DFT results

subsurface interstitial C under the Ru/Si-terminated CsCl-type RuSi(110) surface, 1.4 C atoms/nm², most stable site 2.15 to 4.3 Å deep
functional: rev-vdW-DF2
remark: this method missed its lab check on pure metals
absorption energy (C referenced to gas-phase CH4 − 2 H2, negative = exothermic): 3.26 eV
relative energy (on-surface carbon taken as zero): 0.99 eV

interstitial N atom beneath the tetragonal WSi2(112) surface with Si termination, 1.2 N atoms/nm², most stable site up to 2.15 Å deep
functional: rev-vdW-DF2
remark: this method missed its lab check on pure metals
nitrogen absorption energy (gas reference: NH3 minus 3/2 H2, negative for exothermic uptake): 1.75 eV
relative energy (on-surface nitrogen taken as zero): 1.88 eV